{"formula": "ordered CdSn₀.₅Si₀.₅P₂", "sg": "I4̄", "case": "B dopant on a P site", "xc": "r²SCAN, against HSE06's band edges", "donor level below the CBM [eV]": 1.49, "acceptor ionisation energy (E_A − E_V) [eV]": 0.49, "depth of the defect's deepest level from the nearer band edge [eV]": 0.71}
{"formula": "Ga₇Te₁₀", "sg": "R32", "case": "Sr dopant on a Ga site", "xc": "r²SCAN+rVV10, against HSE06's band edges", "donor level below the CBM [eV]": 1.33, "acceptor ionisation energy (E_A − E_V) [eV]": 0.68, "depth of the defect's deepest level from the nearer band edge [eV]": 0.68}
{"formula": "alacranite (As₈S₉)", "case": "P dopant on a S site", "xc": "r²SCAN+rVV10, against HSE06's band edges", "donor level below the CBM [eV]": 1.48, "acceptor ionisation energy (E_A − E_V) [eV]": 1.40, "depth of the defect's deepest level from the nearer band edge [eV]": 0.99}
{"formula": "Sn₃WO₆", "sg": "C2/c", "case": "interstitial P", "xc": "r²SCAN+rVV10, against HSE06's band edges", "donor level below the CBM [eV]": 0.83, "acceptor ionisation energy (E_A − E_V) [eV]": 1.82, "depth of the defect's deepest level from the nearer band edge [eV]": 1.14}